DFT results

## tetragonal PbSr3Se4 (P4/mmm, #123)
r2SCAN meta-GGA results
hole mass (harmonic mean over directions): 0.239 m_e

## tetragonal MgAs2 (I4122, #98)
optB86b-vdW results
hole mass (harmonic mean over directions): 0.267 m_e

## Sr4SnS5 (I4/mmm)
WC results
hole mass (harmonic mean over directions): 0.148 m_e

## InSb3SSe5 (Cm)
rVV10 results
remark: doubtful: the gap is so narrow that the bands may be inverted
hole mass (harmonic mean over directions): 0.217 m_e

## TiGe2O6 (P-31m)
r2SCAN meta-GGA results
hole mass (harmonic mean over directions): 1.069 m_e

## cubic CrMgBa2O6 (Fm-3m, #225)
HSE06 hybrid DFT results
remark: doubtful
hole mass (harmonic mean over directions): 3.064 m_e

## Cd3Mg2S4Se (R3m)
GGA-PBEsol results
hole mass (harmonic mean over directions): 0.388 m_e
shear modulus (Hill average): 17.16 GPa
Young's modulus (Hill average): 46.81 GPa
elastic constant C11: 86.05 GPa
elastic constant C12: 45.83 GPa

## tetragonal ordered KLiS0.5Se0.5 (P4mm, #99)
HSE06 hybrid DFT results
remark: doubtful
hole mass (harmonic mean over directions): 1.068 m_e